Computed values

| crystal | space group | case | theory | remark | result |
|---|---|---|---|---|---|
| ordered Hf0.5Zr0.5O2 | Pc | pair made of Hf-site La and Hf-site La, chemically ordered alloy | r2SCAN | the host may rearrange around La_Hf–La_Hf(0); La_Hf–La_Hf can rearrange into a lower defect | Eb (energy released on pairing) for (La_Hf-La_Hf)^{×} from La_Hf^{×} + La_Hf^{×} 0.06 eV |
| TaCo2LaBa2O8 | P4/mmm | - | r2SCAN | - | calculated bandgap 0.17 eV |
| orthorhombic YF3 | - | S_i diffusion, q=-2 | r2SCAN | - | migration energy in the (1 0 0) plane 1.15 eV; upper bound to the energy barrier for migration in three dimensions 1.24 eV |
| HgHf2 | I4/mmm | (101) slab, terminated by a half layer of Hg over Hf | r2SCAN | - | average surface stress (fxx + fyy)/2 (positive in tension) 2.3 N/m |
| CaCuP | P63/mmc | (10-12) surface, ending in CuP over 2 Ca | r2SCAN | - | E_vac − EF 3.16 eV |
| eta-carbide-type Cu2Ti4O | - | (100) slab, terminated by a half layer of Ti2O2 over 2 Cu | r2SCAN | - | outward displacement of the outermost Ti atoms relative to the slab centre -0.12 Å; outward displacement of the outermost O atoms relative to the slab centre -0.31 Å |
| Pt2ThGe2 | P4/nmm | (001) slab, terminated by Th over Ge | r2SCAN | - | E_vac − EF 2.44 eV |
| 6H-perovskite Ru2YBa3O9 | - | (0001) slab, terminated by a half layer of Y over 3 O, from the bulk band edges | r2SCAN | - | valence band maximum below the vacuum level 2.19 eV |
| SrAg2MnV2O8 | C2/c | (001) surface, ending in half a plane of SrO2 over V, O, AgO, O, Mn, O, AgO, O, V, SrO2 and V, from the bulk band edges | r2SCAN+U | - | valence band maximum below the vacuum level 4.66 eV |
| V4MnCoO12 | P1 | (010) slab, terminated by O (out of VO) over V (out of VO) and 2 O, from the bulk band edges | HSE06 | - | electron affinity (EA) 5.48 eV |
| FrSc(SeO4)2 | P-3 | Zn on Sc's site, in equilibrium with the phases into which the crystal would decompose | r2SCAN with HSE06 band edges | further charges may be stable | midgap formation energy 0.29 eV |
| NaCl-type LiH | - | Li-site Ca | r2SCAN with HSE06 band edges | further charges may be stable | donor level (0/+) above Ev 3.88 eV; donor level (0/+) below Ec 0.09 eV |
| double perovskite WMgSr2O6 | I4/m | Mg-site Mn | r2SCAN with HSE06 band edges | further charges may be stable | double donor level (+/2+) above Ev 2.70 eV; double donor level (+/2+) below Ec 1.75 eV; donor level (0/+) above Ev 2.98 eV; donor level (0/+) below Ec 1.47 eV |
| Ga2Co3Ge | Cmmm | P at infinite dilution | r2SCAN | it replaces Ge; with a chemical potential of -0.21 eV for the replaced atom | solution energy E_sol (elemental solute reference) -0.60 eV |
| Zr3N | Cmme | (001) slab, terminated by 3 Zr over Zr3N2 | r2SCAN | - | average surface stress (fxx + fyy)/2 (positive in tension) 2.3 N/m |
| K3ErSi3O8(OH)2 | Pnma | Mg on Er's site | HSE06 | further charges may be stable; 4f levels left out | acceptor level (−/0) above Ev 1.27 eV; acceptor level (−/0) below Ec 5.26 eV |